With GGA-PBEsol, we obtain for Ta3Mn [P4/mmm] a DOS within ~0.2 eV of E_F of 0.657 states/eV per atom and a mean Fermi velocity ⟨v_F⟩ of 5.761 10⁵ m/s. With HSE06, we obtain for BaZnGeSi2 [I-4m2, No. 119] a DOS within ~0.2 eV of E_F of 0.274 states/eV per atom. Calculations on TiCu2Al [P4/mmm, No. 123] with LDA yield a DOS within ~0.2 eV of E_F of 0.818 states/eV per atom and a mean Fermi velocity ⟨v_F⟩ of 3.343 10⁵ m/s. With LDA+SOC, we obtain for CaLaIr [P3m1, No. 156] a DOS within ~0.2 eV of E_F of 0.455 states/eV per atom and a mean Fermi velocity ⟨v_F⟩ of 3.094 10⁵ m/s.